Simulation summary

Within r2SCAN+D3(BJ), a freestanding sheet of ScBi<sub>2</sub>SbTe<sub>6</sub> (space group Pm) (1 layer) (remark: doubtful) is found to have an electron affinity χ of 4.42 eV. The (010) surface plane of Pb<sub>5</sub>CdS<sub>6</sub> (space group C2/m) (18.5 Å film) was studied in DFT (LDA), where its electron affinity χ equals 4.15 eV.